alpha-Al2O3 (#167), Rh substituting for Al, charge -3, spin 1/2, about C1 symmetry, nucleus: O with 3 Al at 1.81 to 1.83 Å and 1 Rh at 2.05 Å, 2.05 Å from the atom with the most spin by DD-PBE0 on HSE06 geometries (remark: this charge is never the stable one) → ¹⁷O isotropic hyperfine coupling constant -4.19 MHz, ¹⁷O anisotropic HFCC A_aniso (A∥ = A_iso + 2A_aniso) -5.25 MHz, electric quadrupole interaction constant eQV_zz/h of O-17 -1.52 MHz, atomic spin population (Voronoi partitioning) 0.033 electrons